First-principles data

We ran r2SCAN meta-GGA on HfZr2N4 [Fd-3m] and found that its mass density is 7.33 g/cm^3, its formation energy with respect to competing phases is 51 meV atom⁻¹ and its E_coh is 7.05 eV per atom.

When BaNi3Se4 [P21/m] is calculated with r2SCAN meta-GGA, the mass density is 5.24 g/cm^3, the formation energy with respect to competing phases is 81 meV atom⁻¹ and the E_coh is 4.04 eV per atom.

When the (102) surface plane of Cu4I3Br [I-42m] is calculated with r2SCAN meta-GGA, the surface energy per unit area is 0.13 J/m^2.

When CuMoO3 [P21/c] is calculated with the learned potential PET-MAD, at its own relaxed structure and not DFT's, the volume after relaxation with a machine learning potential is 11.02 Å3/atom, the formation energy ΔEf with structures relaxed and evaluated by a machine-learned interatomic potential is -1.554 eV per atom and the energy relative to competing phases from a machine-learning potential at its own optimized geometries is 102 meV atom⁻¹.